RbNbOBr4 (space group C2, No. 5); r2SCAN+rVV10; field gradient Vzz (Rb): 2.35 ×10²¹ V/m²; field gradient's asymmetry (Rb): 0.62; quadrupole coupling size (Rb): 7.57 MHz; highest NQR line (Rb): 4.02 MHz; field gradient Vzz (Nb): -12.9 ×10²¹ V/m²; field gradient's asymmetry (Nb): 0.19